DFT results

formula; space group; functional; θD^el [K]
CuRh3; P4/mmm, #123; DFT (PBEsol); 465.0